Calculated properties

Compound  Space group  Case  Functional  Remark  Formation energy [eV]
monoclinic Na4MgSi2Se6  C2  neutral selenium vacancy (V_Se) (site 1 of 3), pure-element reservoirs, 26-atom supercell  rSCAN  doubtful: it includes the strain energy of another functional's geometry  2.92
trigonal Ba2SeH2  P-3m1  neutral hydrogen vacancy (V_H), pure-element reservoirs, 30-atom supercell  PET-OMat-S (machine-learned potential)  -  0.79